Simulation summary

Task: estimate the DFT-PBEsol result for wurtzite GaAs (P63mc).
Answer: orientationally averaged effective hole mass (harmonic average) 0.080 m_0
Measurements on GaAs (F-43m) find a hole mass of 0.45 m_e (300 K).

Q: What does DFT-r2SCAN give for monoclinic Pb2Sn4S4TeSe (Cm) (superlattice with 1/1 periodicity)?
A: The orientationally averaged effective hole mass (harmonic average) is 0.279 m_0.